Na6AuBr8 (I4/mmm); r²SCAN+rVV10; E_f -1.4 eV per atom
Pt9Pd2Nb (P4/mmm, No. 123); DFT-r2SCAN; E_f -0.3 eV per atom
CuCoSr2P2 (P-6m2, No. 187); DFT-r2SCAN; E_f -0.8 eV per atom
CdEu (Pm-3m, No. 221); DFT-r2SCAN; E_f -0.4 eV per atom
ordered Mg0.5Zn0.5Br2 (C2/m, No. 12); r²SCAN+rVV10; E_f -1.3 eV per atom
La3Pt8Al (R3m); DFT-r2SCAN; E_f -1.0 eV per atom
PdSr2O4 (I4/mmm, No. 139); DFT-r2SCAN; E_f -2.0 eV per atom
GaHgCl3 (P2_1, No. 4); r²SCAN+rVV10; E_f -1.1 eV per atom
WThB4 (Cmmm, No. 65); DFT-r2SCAN; E_f -0.6 eV per atom
C16H12CoN2O4 (Cc, No. 9); r²SCAN+rVV10; E_f -0.2 eV per atom
AcNa3S3 (R-3, No. 148); r²SCAN+rVV10; E_f -1.7 eV per atom
Ba8NiIn2 (C2/m); DFT-r2SCAN; E_f -0.2 eV per atom
RhMo2 (I4/mmm, No. 139); DFT-r2SCAN; E_f 0.0 eV per atom
Ba3Mn2O6 (I4/mmm); r²SCAN+U; E_f -2.6 eV per atom
chromium ditelluride (CrTe2) (Cmce, No. 64); r²SCAN+rVV10; E_f -0.3 eV per atom
PtBa6P (C2/m, No. 12); r²SCAN+rVV10; E_f -0.6 eV per atom
Pt4Rh2Sb (C2/m, No. 12); DFT-r2SCAN; E_f -0.1 eV per atom
Co3Hf2Sc (P-3m1, No. 164); DFT-r2SCAN; E_f -0.4 eV per atom
KCsGeS3 (C2/m, No. 12); r²SCAN+rVV10; E_f -1.1 eV per atom
Zr2PdN (Cmcm); DFT-r2SCAN; E_f -1.3 eV per atom
NaPbO(AsO4) (C2/c); DFT-r2SCAN; E_f -1.4 eV per atom
Zn2BaH6 (C2/m, No. 12); DFT-r2SCAN; E_f -0.3 eV per atom
Ir2RhCo (Cm, No. 8); DFT-r2SCAN; E_f 0.0 eV per atom
Ho2Te5 (Cmcm, No. 63); r²SCAN+rVV10; E_f -1.2 eV per atom